Formula, System, Theory, Remark, Result
amorphous HfO2 with 6.7 OH per nm², "reaction Hf(NMe2)4 → HfC8H24N4(H)* (in which the surface's O-H bond parts, with what it took from the surface in brackets; Hf(NMe2)4 = tetrakis(dimethylamido)hafnium) at a full inhibitor layer of pyrrole (bound by pyrrole + OH* → C4H4N* + H2O; 3.3 per nm²), less one molecule per cell,, 1.19 nm² cell, gas at 10 Pa", transition-state theory on HSE06-D3(BJ)//r²SCAN+rVV10, "not checked against measurements; a product has no bond to the surface, and might desorb; from a constrained structure, not a true saddle; one patch of a glass that a learned potential made; the product can fall back, so it assumes a further step that takes 1 s; with estimated vibrations", "log10 of the site-normalised net rate (s⁻¹) at 150 °C, parallel reactions not considered 0.0; log10 of the site-normalised net rate (s⁻¹) at 250 °C, parallel reactions not considered -3.5; log10 of the site-normalised net rate (s⁻¹) at 350 °C, parallel reactions not considered -6.2"
amorphous SiO2 with 4.1 OH per nm², "reaction O-H* + Ru(acac)3 → O-Ru(acac)2* + Hacac (Ru(acac)3 = tris(acetylacetonato)ruthenium) at a full inhibitor layer of bis(dimethylamino)dimethylsilane (bound by SiMe2(NMe2)2 + H* → SiC4H12N* + C2H7N; 2.1 per nm²), 1.45 nm² cell, gas at 10 Pa", transition-state theory on optB88-vdW//r²SCAN+rVV10, not checked against measurements; crowded by its periodic images; one patch of a glass that a learned potential made; the slab has a lower form; with estimated vibrations, "log10 of the site-normalised net rate (s⁻¹) at 150 °C, parallel reactions not considered -28.3; log10 of the site-normalised net rate (s⁻¹) at 250 °C, parallel reactions not considered -23.8; log10 of the site-normalised net rate (s⁻¹) at 350 °C, parallel reactions not considered -20.8"
clean copper (111) surface, "reaction SiMe3(OMe) → SiMe3* + OMe* (SiMe3(OMe) = methoxytrimethylsilane), 10 Pa gas pressure, 0.88 nm² cell", transition-state theory on r²SCAN+rVV10, "this method missed its lab check on sticking probabilities; the product can fall back, so it assumes a further step that takes 1 s; with estimated vibrations", "log10 of the site-normalised net rate (s⁻¹) at 150 °C, parallel reactions not considered -11.4; log10 of the site-normalised net rate (s⁻¹) at 250 °C, parallel reactions not considered -12.0; log10 of the site-normalised net rate (s⁻¹) at 350 °C, parallel reactions not considered -12.4; log10 of the site-normalised net rate (s⁻¹) at 450 °C, parallel reactions not considered -12.6"
a-Si3N4 surface bearing 4.3 NH2 groups and 4.3 NH groups per nm², "reaction N-H* + PCl3 → N-PCl2* + HCl, 10 Pa gas pressure, 1.16 nm² cell", transition-state theory on rev-vdW-DF2//r²SCAN+rVV10, this method missed its lab check on sticking probabilities; its edge-sharing tetrahedra may be unusually reactive; one patch of a glass that a learned potential made; the adsorbed by-product has given its proton to another atom; the adsorbed molecule has a nearly broken bond; the slab has a lower form, "log10 of the site-normalised net rate (s⁻¹) at 150 °C, parallel reactions not considered 4.3; log10 of the site-normalised net rate (s⁻¹) at 250 °C, parallel reactions not considered 4.0; log10 of the site-normalised net rate (s⁻¹) at 350 °C, parallel reactions not considered 3.5; log10 of the site-normalised net rate (s⁻¹) at 450 °C, parallel reactions not considered 3.0"
clean TiN(100), "reaction [C4H9S]* + Ru(PhEt)(Et-chd) → [C4H9S]Ru(PhEt)* + Et-chd (Ru(PhEt)(Et-chd) = (1-ethyl-1,4-cyclohexadiene)(ethylbenzene)ruthenium) at a full inhibitor layer of butanethiol (bound by BuSH → C4H9S* + ½ H2; 5.6 per nm²), less one molecule per cell,, 10 Pa gas pressure, 1.78 nm² cell", transition-state theory on optB88-vdW//r²SCAN+rVV10, "not checked against measurements; from a constrained structure, not a true saddle; its electronic state is in doubt; the final products' energy is unknown; the reference layer relaxed to a lower form; with estimated vibrations", "log10 of the site-normalised net rate (s⁻¹) at 150 °C, parallel reactions not considered -44.2; log10 of the site-normalised net rate (s⁻¹) at 250 °C, parallel reactions not considered -36.0; log10 of the site-normalised net rate (s⁻¹) at 350 °C, parallel reactions not considered -30.4"
bare W(110), "reaction IMe → C5H7N2* + H* (by C-H scission; IMe = 1,3-dimethylimidazol-2-ylidene), 1.13 nm² cell, gas at 10 Pa", transition-state theory on optB88-vdW//r²SCAN+rVV10, r2SCAN+rVV10 missed its lab check on sticking probabilities; assumes that the H is carried off, "log10 of the site-normalised net rate (s⁻¹) at 150 °C, parallel reactions not considered 1.5; log10 of the site-normalised net rate (s⁻¹) at 250 °C, parallel reactions not considered 3.5; log10 of the site-normalised net rate (s⁻¹) at 350 °C, parallel reactions not considered 4.3; log10 of the site-normalised net rate (s⁻¹) at 450 °C, parallel reactions not considered 4.3"
clean ruthenium (0001) surface, "reaction Ru(tmm)(CO)3 → Ru(tmm)(CO)3* (between the inhibitors; Ru(tmm)(CO)3 = tricarbonyl(trimethylenemethane)ruthenium) at a full inhibitor layer of trimethylamine (bound by NMe3 → C3H8N* + ½ H2; 3.2 per nm²), less one molecule per cell,, 10 Pa gas pressure, 1.57 nm² cell", transition-state theory on rev-vdW-DF2//r²SCAN+rVV10, "not checked against measurements; from a constrained structure, not a true saddle; other bonds change too; the top may be a constrained point on the way into the layer; with estimated vibrations", "log10 of the site-normalised net rate (s⁻¹) at 150 °C, parallel reactions not considered 1.9; log10 of the site-normalised net rate (s⁻¹) at 250 °C, parallel reactions not considered 1.3; log10 of the site-normalised net rate (s⁻¹) at 350 °C, parallel reactions not considered 1.0"
amorphous Al2O3 with 7.2 OH per nm², "reaction O-H* + MoO2Cl2 → O-MoO2Cl* + HCl at a full inhibitor layer of methanesulfonic acid (bound by MeSO3H + OH* → CH3SO3* + H2O; 3.6 per nm²), 1.11 nm² cell, gas at 10 Pa", transition-state theory on ωB97M-V//r²SCAN+rVV10, not checked against measurements; one patch of a glass that a learned potential made; the slab has a lower form; with estimated vibrations, "log10 of the site-normalised net rate (s⁻¹) at 250 °C, parallel reactions not considered -11.3; log10 of the site-normalised net rate (s⁻¹) at 400 °C, parallel reactions not considered -8.9; log10 of the site-normalised net rate (s⁻¹) at 550 °C, parallel reactions not considered -7.3"
bare C54-TiSi2(001), "reaction MoOF4 → MoOF3* + F*, 1.57 nm² cell, gas at 10 Pa", transition-state theory on rev-vdW-DF2//r²SCAN+rVV10, "this method missed its lab check on sticking probabilities; a lower, reacted state exists; an upper limit; its electronic state is in doubt; no saddle was found; other bonds change too; the slab has a lower form", "log10 of the site-normalised net rate (s⁻¹) at 150 °C, parallel reactions not considered 4.3; log10 of the site-normalised net rate (s⁻¹) at 250 °C, parallel reactions not considered 4.2; log10 of the site-normalised net rate (s⁻¹) at 350 °C, parallel reactions not considered 4.2; log10 of the site-normalised net rate (s⁻¹) at 450 °C, parallel reactions not considered 4.2"
OH-terminated a-WO3 (4.1 OH/nm²) as a model for tungsten native oxide, "reaction OH* + EtOH → OEt* + H2O (EtOH = ethanol), 10 Pa gas pressure, 1.46 nm² cell", transition-state theory on HSE06-D3(BJ)//r²SCAN+rVV10, r2SCAN+rVV10 missed its lab check on sticking probabilities; one patch of a glass that a learned potential made, "log10 of the site-normalised net rate (s⁻¹) at 150 °C, parallel reactions not considered -7.0; log10 of the site-normalised net rate (s⁻¹) at 250 °C, parallel reactions not considered -5.8; log10 of the site-normalised net rate (s⁻¹) at 350 °C, parallel reactions not considered -4.9; log10 of the site-normalised net rate (s⁻¹) at 450 °C, parallel reactions not considered -4.3"
"hydroxylated ZrO2(-111) in the monoclinic phase, with 4.5 bridging OH/nm²", "reaction Ru(tmm)(CO)3 → Ru(tmm)(CO)2* + CO (Ru(tmm)(CO)3 = tricarbonyl(trimethylenemethane)ruthenium) at a full inhibitor layer of butanethiol (bound by BuSH + OH* → C4H9S* + H2O; 3.0 per nm²), 10 Pa gas pressure, 1.33 nm² cell", transition-state theory on ωB97M-V//r²SCAN+rVV10, not checked against measurements; a spectator ligand has slipped on or left its metal; an unconfirmed saddle; the separated products may be too high; with estimated vibrations, "log10 of the site-normalised net rate (s⁻¹) at 150 °C, parallel reactions not considered -13.1; log10 of the site-normalised net rate (s⁻¹) at 250 °C, parallel reactions not considered -10.8; log10 of the site-normalised net rate (s⁻¹) at 350 °C, parallel reactions not considered -9.1"
"Si(100)-(2×1), with one H on each dimer atom", "reaction [C4H9O3P]H* + MoO2Cl2 → [C4H9O3P]MoO2Cl* + HCl at a full inhibitor layer of butylphosphonic acid (bound by BuPO3H2 + H* → PC4H10O3* + H2; 5.1 per nm²), 1.18 nm² cell, gas at 10 Pa", transition-state theory on r²SCAN+rVV10, "not checked against measurements; a chelated product may be lower; from a constrained structure, not a true saddle; the products lie above the transition state; with estimated vibrations", "log10 of the site-normalised net rate (s⁻¹) at 250 °C, parallel reactions not considered -13.1; log10 of the site-normalised net rate (s⁻¹) at 400 °C, parallel reactions not considered -9.8; log10 of the site-normalised net rate (s⁻¹) at 550 °C, parallel reactions not considered -7.7"
amorphous TiO2 with 4.1 OH per nm², "reaction [C5H13O2Si]* + Ru(tmm)(CO)3 → [C5H13O2Si]Ru(tmm)(CO)2* + CO (Ru(tmm)(CO)3 = tricarbonyl(trimethylenemethane)ruthenium) at a full inhibitor layer of trimethoxy(propyl)silane (bound by Si(nPr)(OMe)3 + H* → SiC5H13O2* + CH4O; 2.0 per nm²), less one molecule per cell,, 1.46 nm² cell, gas at 10 Pa", transition-state theory on r²SCAN+rVV10, not checked against measurements; one patch of a glass that a learned potential made; with estimated vibrations, "log10 of the site-normalised net rate (s⁻¹) at 150 °C, parallel reactions not considered -17.7; log10 of the site-normalised net rate (s⁻¹) at 250 °C, parallel reactions not considered -14.5; log10 of the site-normalised net rate (s⁻¹) at 350 °C, parallel reactions not considered -12.4"
clean molybdenum (110) surface, "reaction Ru(C6H6)(chd) → C12H13Ru* + H* (by C-H scission; Ru(C6H6)(chd) = (benzene)(1,3-cyclohexadiene)ruthenium), 10 Pa gas pressure, 1.12 nm² cell", transition-state theory on r²SCAN+rVV10, this method missed its lab check on sticking probabilities; assumes that the H is carried off; crowded by its periodic images; the adsorbed molecule has a nearly broken bond, "log10 of the site-normalised net rate (s⁻¹) at 150 °C, parallel reactions not considered -2.1; log10 of the site-normalised net rate (s⁻¹) at 250 °C, parallel reactions not considered 0.7; log10 of the site-normalised net rate (s⁻¹) at 350 °C, parallel reactions not considered 2.7; log10 of the site-normalised net rate (s⁻¹) at 450 °C, parallel reactions not considered 3.8"